Simulation summary

Task: estimate the ωB97M-V//r2SCAN+rVV10 result for CF/α-cristobalite SiO₂(101), surface groups: 2.4 OSiMe3 nm⁻² + 2.4 OH nm⁻² (coverage 0.61 × 10¹⁴ cm⁻², molecular state) (remark: not checked against measurements; distant slab atoms move, so it may depend on the cell's size; one of several forms of this termination; at best metastable, as a reacted form is lower in r2SCAN+rVV10).
Answer: adsorption energy E_ads (negative = exothermic) -0.29 eV

Q: What does PBEsol on HSE06 geometries give for In on Hf's site in HfO2 in Pca21 (charge +1, spin 1, about C1 symmetry) (remark: a lower, rearranged state exists; the electron may be partly the host's own)?
A: The combined contribution of all hafnium atoms to the net spin magnetisation is -0.06 electrons, the combined contribution of all indium atoms to the net spin magnetisation is 0.00 electrons and the combined contribution of all oxygen atoms to the net spin magnetisation is 2.06 electrons.